r2SCAN meta-GGA run on Sn3IrGe (C2/m, monoclinic) finished: average partial charge on iridium by Bader partitioning = -1.31 e, average partial charge on tin by Bader partitioning = 0.38 e, average partial charge on germanium by Bader partitioning = 0.18 e
r2SCAN meta-GGA run on alpha-Ga4GeO8 (C2/m) finished: average partial charge on gallium by Bader partitioning = 1.99 e, average partial charge on germanium by Bader partitioning = 2.55 e, average partial charge on oxygen by Bader partitioning = -1.32 e